Simulation summary

| formula | symmetry | functional | total DOS at the Fermi energy calculated with SOC [per eV per atom] |
|---|---|---|---|
| kojonenite (Pd$_{7}$SnTe$_{2}$) | - | r²SCAN | 0.46 |
| MgAgAu4 | C2/m | r²SCAN | 0.27 |